| Formula | Space group | Case | Functional | Remark | Result |
|---|---|---|---|---|---|
| In-Zn-O in the amorphous phase (In:Zn at. ratio 2:1) | - | In atom (bonded to 5 O at 2.08 to 2.19 Å), pristine structure from quench run 5 | LAK on r²SCAN geometries | such values missed their lab check, which had only other elements; a learned potential made the glass; the sign means little, as η is near 1 | ¹¹⁵In nuclear quadrupole coupling constant (C_Q) -154 MHz |
| a-In–Ga–Zn–O with cation ratio In:Ga:Zn = 4:1:1 | - | O atom (bonded to 2 In and 1 Ga; 3.28 Å from the defect) at interstitial H (charge -1; as a hydroxyl; nearest metals Zn at 2.4 Å, In at 2.6 Å, In at 2.7 Å, In at 3.0 Å and In at 3.3 Å) | DFT (r2SCAN) | not checked against measurements; a learned potential made the glass; metals trap two of the electrons, and in HSE06 such forms are almost never as stable as charge +1; includes a lasting rearrangement of the glass; without the cell's charged background, about 0.2 eV higher per unit of positive charge; with the core hole its sign may differ | initial-state O 1s binding energy relative to the average for oxygen in the defect-free film 0.12 eV; initial-state O 1s core-level binding energy shift relative to the same atom in the defect-free structure 0.10 eV |
| 4H-CSi | - | tantalum replacing silicon, 4H polytype, charge -1, spin 1, on the quasi-cubic site of Si, about C3v symmetry, nucleus: Si with 4 C at 1.86 to 1.91 Å, 3.31 Å from the atom with the most spin, mean of 3 alike | PBEsol on HSE06 geometries | the isotropic part lacks core polarization | isotropic hyperfine constant a(²⁹Si) -19.5 MHz; anisotropic ²⁹Si hyperfine constant b (A∥ = a + 2b) -0.59 MHz |
| tetragonal O₄SiZr | I4₁/amd, tetragonal | lanthanum replacing zirconium next to an oxygen vacancy, charge 0, spin 1/2, about Cs symmetry, nucleus: Zr with 7 O at 2.06 to 2.26 Å, 3.17 Å from the atom with the most spin | r²SCAN on HSE06 geometries | this charge is never the stable one | ⁹¹Zr quadrupole coupling constant CQ -46.7 MHz; spin density integrated over the atom's Voronoi cell 0.048 electrons |
| silicon-rich hydrogenated amorphous silicon nitride (SiN:H) with 13% H (modelled as Si52N56H16) | - | one NH3 molecule, at one cell's bottleneck, in a ring of 10 Si and 6 N atoms, centred 1.33 Å from the nearest atom of the undisturbed glass, closest contact H to H 1.65 Å | rev-vdW-DF2 on r²SCAN+rVV10 geometries | not checked against measurements; the glass is a bond-switching model; for the intact gas, which may also react with the glass; a lower path may be missing | activation energy of permeability (peak of the lowest-barrier path across the glass, gas-phase reference) 1.90 eV; migration barrier from the lowest-energy site to the highest saddle point on the most favorable path through the glass 2.31 eV |
| Rh(EtCp)(cod) adsorbed on Rh(211) precovered with 7.3 CO per nm² | - | 1.78 nm² cell, cod: 1,5-cyclooctadiene | optB88-vdW//rev-vdW-DF2 | the same calculation in rev-vdW-DF2 missed its lab check on clean surfaces | surface binding energy of the adsorbate, Eb (negative if bound) -2.09 eV |
| SiH₂Cl₂ over fluorinated m-ZrO₂(001) (7.5 F_br per nm²) | - | coverage 0.93 per nm², reacted: split into SiH2Cl (on O and Zr) and Cl (on Zr), 1 Si-Cl bond opened | RPBE-D3//r²SCAN+rVV10 | not checked against measurements; other products may be lower | E_ads for reactive adsorption from the gas phase (negative if exothermic) -1.18 eV |
| cubic BN | F4̄3m, cubic | carbon replacing nitrogen next to silicon replacing boron, charge +1, spin 1/2, about C3v symmetry, nucleus: Si with 3 N at 1.69 Å and 1 C at 1.74 Å, part of the defect, 1.74 Å from the atom with the most spin | r²SCAN on HSE06 geometries | probably depends on the cell's size | spin density integrated over the atom's Voronoi cell 0.043 electrons |
| β-Si₃N₄(0001) surface with 6.0 NH₂/nm² and 6.0 NH/nm² | - | reaction N-SiBr3* + NH3 → N-SiBr2(NH2)* + HBr (co-reactant's ligand exchange; following N-H* + SiBr4 → N-SiBr3* + HBr; the grafted Si is bonded to one NH of the surface), simulation box cross-sectional area: 1.50 nm2 | transition-state theory on r²SCAN+rVV10 | this method missed its lab check on barriers; the products lie above the transition state | lg(k/s⁻¹) for passage over the barrier from the adsorbed state at 300 °C 9.0; lg(k/s⁻¹) for passage over the barrier from the adsorbed state at 400 °C 9.8 |
| OZn | - | copper replacing zinc next to lithium in an interstitial position, charge +1, spin 1/2, about C1 symmetry, nucleus: Cu with 4 O at 1.87 to 2.29 Å and 1 Li at 2.41 Å, part of the defect and with the most spin | DD-PBE0 on HSE06 geometries | - | spin density integrated over the atom's Voronoi cell 0.756 electrons |
| tetragonal GeO₂ | - | iron replacing germanium, charge +1, spin 3/2, about D2h symmetry | DD-PBE0 on HSE06 geometries | - | combined contribution of all iron atoms to the net spin magnetisation 2.86 electrons; combined contribution of all germanium atoms to the net spin magnetisation 0.03 electrons; combined contribution of all oxygen atoms to the net spin magnetisation 0.11 electrons |
| N₂ adsorbate on bixbyite Y₂O₃(111) bearing 3.1 bridging F per nm² from fluorination | - | undissociated, 0.52 molecules/nm² | HSE06-D3//r²SCAN+rVV10 | not checked against measurements | adsorption energy, negative when adsorption is favourable -0.33 eV |
| Si(111) with a full layer of H, one on each top Si atom | - | etch step (*Si)2SiBr2 + Br2(g) → (*Si)SiBr3 + *SiBr (Br2 breaking the Si-Si back bond; once the site has reacted with 1 HBr), periodic surface cell, 1.15 nm² in area | ωB97M-V//r²SCAN+rVV10 | not checked against measurements | binding energy of the reactant on the surface before reaction (negative if bound) -0.30 eV |
| theta-Al₂O₃ | - | magnesium replacing aluminum next to silicon replacing aluminum, q = -1, S = 1/2, 4-fold and 6-fold coordinated Al sites with mean O–Al distances of 1.77 and 1.93 Å, approximate C1 symmetry | PBEsol on HSE06 geometries | this charge is never the stable one | combined contribution of all aluminum atoms to the net spin magnetisation 0.23 electrons; combined contribution of all magnesium atoms to the net spin magnetisation 0.00 electrons; combined contribution of all oxygen atoms to the net spin magnetisation 0.43 electrons; combined contribution of all silicon atoms to the net spin magnetisation 0.33 electrons |
| GaP | - | silicon replacing gallium next to silicon replacing gallium, most stable geometry for each charge state | hybrid DFT (HSE06) | a charge isn't stable at this strain; not checked against measurements | thermodynamic transition level +1/0 above the valence band edge for +2% biaxial strain on (001), in the most stable defect orientation 1.987 eV |
| orthorhombic N₂OSi₂ | Cmc2₁, orthorhombic | aluminum replacing silicon next to a nitrogen vacancy, most stable geometry for each charge state | hybrid DFT (HSE06) | the supercell may bias an open shell's anisotropy; not checked against measurements | ε(0/-1) − E_VBM at ΔV/V = -1.5% (hydrostatic) 4.239 eV; ε(0/-1) − E_VBM at ΔV/V = +1.5% (hydrostatic) 4.089 eV; CTL (0/-1) referenced to the valence band edge, -2% in-plane biaxial strain on (001) 4.120 eV; CTL (0/-1) referenced to the valence band edge, +2% in-plane biaxial strain on (001) 4.181 eV; (0/-1) charge transition level above the VBM at -1% strain under uniaxial stress along [100] 4.177 eV; (0/-1) charge transition level above the VBM at +1% strain under uniaxial stress along [100] 4.129 eV |